Computed values

## a-SiO2 surface at a coverage of 4.1 OH/nm², band of the bend of OH bonded to Si (3 modes per cell) at the reacting site after the step O-H* + HfCl4 → O-HfCl3* + HCl, slab model with a cell area of 1.5 nm²
r2SCAN+rVV10 results
remark: such values missed their lab check in r2SCAN+rVV10; one small patch, and a learned potential made the glass; the product may have lower forms
harmonic wavenumber (intensity-weighted mean): 879 cm-1

## clean Si(111)-2×2 with adatoms, gain peak (mostly the symmetric Si-H stretch of SiH2 bonded to two Si) in the infrared difference spectrum (after less before, reacting groups only, field normal to the surface, 20 cm-1 line width) of the step Si2H6(g) → Si2H5* + H* (at an adatom and the nearest rest atom (bare Si and bare Si)), slab model with a cell area of 1.5 nm²
r2SCAN+rVV10 results
remark: the product may have lower forms
harmonic wavenumber: 2168 cm-1

## 2H-molybdenum disulphide, C–Ti defect pair (C_{S}–Ti_{Mo}), 2H polytype, at the measured lattice, charge -1, Cs symmetry, local vibrational mode: the 3rd highest of 3
DFT (PBEsol) results
remark: may lie within the host's longitudinal optical band
harmonic wavenumber: 499 cm-1

## m-hafnia, Ba–C defect pair (Ba_{Hf}–C_{O}), charge +2, at a 3-fold site of O, C1 symmetry, local vibrational mode: the 3rd highest of 3
RPBE at r2SCAN's lattice results
remark: its lab check passed, but had no case like this; the structure may be metastable in r2SCAN; may lie within the host's longitudinal optical band
harmonic wavenumber: 835 cm-1

## clean Si0.75Ge0.25(001)-2×1, band of the rock of SiH2 bonded to two Si (mixed with the wag of H bonded to two Si; motion of the slab's own bonds; the higher in wavenumber of 2 such; one mode per cell) at the reacting site after the step Si2H6(g) → Si2H5* + H* (at the two atoms of one dimer (bare Si and bare Si)), slab model with a cell area of 2.4 nm²
r2SCAN+rVV10 results
remark: the product may have lower forms
harmonic wavenumber: 489 cm-1

## bromellite (beryllium oxide), H interstitial defect, charge -1, C3v symmetry, local vibrational mode: the highest of 2, 2-fold degenerate
HSE06 at r2SCAN's lattice results
harmonic wavenumber: 2064 cm-1

## bare copper (111) substrate, band of the Cu-S stretch of S bonded to C and two Cu (mixed with the skeletal bend at S bonded to C and two Cu; skeletal bend at CH2 bonded to C and S; one mode per cell) at the reacting site after the step EtSH → SEt* + H* (EtSH dissociates at a bond to H), slab model with a cell area of 0.9 nm²
r2SCAN+rVV10 results
remark: such values missed their lab check in r2SCAN+rVV10; the product may have lower forms
harmonic wavenumber: 355 cm-1
harmonic wavenumber with D in place of H: 333 cm-1

## gaseous TaCl2I, name: dichloroiodotantalum
ωB97X-D3(BJ) results
remark: a ground state's spin is unsure
harmonic wavenumber (mode 1 of 6 in ascending order): 56 cm-1
harmonic wavenumber (mode 2 of 6 in ascending order): 61 cm-1
harmonic wavenumber (mode 3 of 6 in ascending order): 86 cm-1
harmonic wavenumber (mode 4 of 6 in ascending order): 226 cm-1
harmonic wavenumber (mode 5 of 6 in ascending order): 402 cm-1
harmonic wavenumber (mode 6 of 6 in ascending order): 402 cm-1